alpha-cristobalite SiO2 (101) surface carrying 4.9 × 10¹⁴ single silanols/cm², band of the torsion of OH bonded to Hf (one mode per cell) at the reacting site after the step O-HfCl(OH)2* + H2O → O-Hf(OH)3* + HCl (earlier: HfCl4 binds at O-H and loses Cl as HCl, then H2O replaces the grafted group's Cl with OH, releasing HCl (twice)), in-plane cell area of 1.6 nm²
functional: r2SCAN+rVV10
remark: such values missed their lab check in r2SCAN+rVV10; the product may have lower forms; less sure, as it couples to atoms that were held
harmonic wavenumber: 448 cm-1
harmonic wavenumber with D in place of H: 344 cm-1